Calculated properties

CsHO (space group Cmc2_1) was studied in SOGGA11-X, where its computed band-gap energy equals 7.24 eV.
Within hybrid DFT (HSE06), Zn2Ge2P2SbAs (space group P1) (+0.8% biaxial strain in the (001) plane) is found to have a computed band-gap energy of 1.14 eV.
Within PBEsol+DMFT, NiHf3N (space group Cmcm) is found to have a computed band-gap energy of 0.00 eV.
Within DFT (r2SCAN), InGa3Al2N6 (space group P-4m2) is found to have a computed band-gap energy of 1.89 eV.
Cu2InGaSe2Te2 (space group C2) (+3% biaxial strain in the (001) plane) was studied in MS1, where its computed band-gap energy equals 0.00 eV.
In2SeI4 (space group I4/mmm) was studied in DFT-PBEsol, where its computed band-gap energy equals 0.44 eV.
BaMgZn2Ge2 (space group C2/m) was studied in r2SCAN+D3(BJ)-ATM, where its computed band-gap energy equals 0.00 eV.
Within hybrid DFT (HSE06), Cs2SiP2 (space group Ibam) is found to have a computed band-gap energy of 2.02 eV.
Sn2ZnCdAs4 (space group I-4) (at 3 GPa) was studied in PBE0-1/3, where its computed band-gap energy equals 1.84 eV.
Within M06-2X, CsGeP (space group P3m1) is found to have a computed band-gap energy of 2.69 eV.
Within DFT-PBEsol, Co2IrTi3 (space group P4/mmm) is found to have a computed band-gap energy of 0.00 eV.
ScLiK2I2Br4 (space group I4/m) (+0.75% biaxial strain in the (110) plane) was studied in DD-r2SCANH, where its computed band-gap energy equals 5.48 eV.
Within WC, TiPdGe (space group P-62m) is found to have a computed band-gap energy of 0.00 eV.
Within hybrid DFT (HSE06), CdGeSe2 (space group P4/mmm) is found to have a computed band-gap energy of 0.00 eV.
Within HSE03, HgLiRbF6 (space group P312) is found to have a computed band-gap energy of 0.00 eV.
ordered Rb0.6Na0.4I (space group Immm) was studied in HISS, where its computed band-gap energy equals 4.75 eV.
Within AM05, Y2CN2O2 (space group P63/mmc) (+2.25% uniaxial strain along [0001]) is found to have a computed band-gap energy of 4.05 eV.
LuCaNaF6 (space group P3) was studied in hybrid DFT (HSE06), where its computed band-gap energy equals 9.80 eV.
Within GW (G0W0@HSE06), Sc2SiGeO7 (space group Cm) is found to have a computed band-gap energy of 7.60 eV.
SnZr2S2Se4 (space group P3m1) was studied in HSE06+D3(BJ), where its computed band-gap energy equals 0.79 eV.
Within evGW0@r2SCAN, LiSn2Br5 (space group P1) is found to have a computed band-gap energy of 3.11 eV.
In the lab, GeS (B16, Pnma) shows a band gap of 1.77 eV. Within mBJ, germanium(II) sulfide (GeS) (space group R-3m) is found to have a computed band-gap energy of 0.50 eV.
Experiment gives Al4C3 (R-3m) a band gap of 3.0 eV (approximate value). Within hybrid DFT (HSE06), rhombohedral Al4C3 (space group R-3m) is found to have a computed band-gap energy of 2.16 eV.
AlNiGe (space group F-43m) (+2.4% uniaxial strain along [110], other dimensions held) was studied in HSEsol, where its computed band-gap energy equals 0.00 eV.
Within HISS, Ga4AgCuAs2S4 (space group C222) is found to have a computed band-gap energy of 1.62 eV.
Nb2WMo (space group P4mm) was studied in TM, where its computed band-gap energy equals 0.00 eV.
Within hybrid DFT (HSE06), dipotassium diselenide (KSe) (space group P6_3/mmc) is found to have a computed band-gap energy of 1.93 eV.
Within TM, Rh2MnSb (space group Fm-3m) (on the lattice of MnCo2Sb) is found to have a computed band-gap energy of 0.00 eV.
Within rSCAN, CaAuF5 (space group P-1) is found to have a computed band-gap energy of 2.90 eV.
In2Ga2Al3As7 (space group R3m) (on the lattice of In2Ga2Al3P7) was studied in hybrid DFT (HSE06), where its computed band-gap energy equals 1.29 eV.
Within HSE06+D3(BJ), Sn3Se2Te4 (space group P-3m1) (on the lattice of Zr3Se2Te4) is found to have a computed band-gap energy of 0.00 eV.
Ag2Y3La (space group P4/mmm) was studied in hybrid DFT (HSE06), where its computed band-gap energy equals 0.00 eV.